ωB97X-D3(BJ) run on bimolecular gas-phase abstraction step SiCl3 + WBr5 → SiBrCl3 + WBr4 finished: W-Br distance (reacting bond in the first reactant) = 2.39 Å, W-Br Mayer bond order (reacting bond in the first reactant) = 1.20, Hirshfeld charge on the W in the first reactant = 0.39 e
ωB97X-D3(BJ) run on metathesis reaction W(CH3)3Br2 + Al(CH3)3 → W(CH3)4Br + Al(CH3)2Br in the gas phase finished: W-Br distance (reacting bond in the first reactant) = 2.45 Å, W-Br Mayer bond order (reacting bond in the first reactant) = 1.05, Hirshfeld charge on the W in the first reactant = 0.54 e, Al-C distance (reacting bond in the second reactant) = 1.96 Å, Al-C Mayer bond order (reacting bond in the second reactant) = 1.05, Hirshfeld charge on the Al in the second reactant = 0.59 e
ωB97X-D3(BJ) run on gas-phase silylation TS for WBr5 + SiHCl3 → W(SiCl3)Br4 + HBr, doublet-state reaction finished: W-Br distance (breaking bond) = 2.68 Å, W-Br Mayer bond order (breaking bond) = 0.63, H-Si distance (breaking bond) = 1.99 Å, H-Si Mayer bond order (breaking bond) = 0.16, W-Si distance (forming bond) = 2.67 Å, W-Si Mayer bond order (forming bond) = 0.73